Simulation summary

- monoclinic Tl3NpS3 (space group P21/m): r2SCAN+rVV10 DOS at the Fermi level 0.15 per eV per atom
- NiRh6Ga (space group C2/m): r2SCAN DOS at the Fermi level 0.90 per eV per atom
- hexagonal SrNi3Zn2 (space group P6/mmm): r2SCAN DOS at the Fermi level 0.48 per eV per atom
- hexagonal Y6VBi2 (space group P-62m): r2SCAN+rVV10 DOS at the Fermi level 0.53 per eV per atom
- trigonal W2Mo6Cr (space group P-3m1): r2SCAN DOS at the Fermi level 0.51 per eV per atom
- tetragonal ScZrNi2Sb2 (space group I-42d): r2SCAN DOS at the Fermi level 0.40 per eV per atom
- orthorhombic LaMgNiZn2 (space group Imm2): r2SCAN DOS at the Fermi level 0.62 per eV per atom
- tetragonal HfNi2B2 (space group I4/mmm): r2SCAN DOS at the Fermi level 0.50 per eV per atom
- hexagonal Hf2ZrB6 (space group P6/mmm): r2SCAN DOS at the Fermi level 0.090 per eV per atom
- tetragonal ordered Zr0.75Ti0.25Au (space group P4mm): r2SCAN DOS at the Fermi level 0.52 per eV per atom
- tetragonal Fe5B2As (space group I4/mcm): r2SCAN DOS at the Fermi level 0.43 per eV per atom
- tetragonal Lu3Ir2Hg (space group P4/mmm): r2SCAN DOS at the Fermi level 0.42 per eV per atom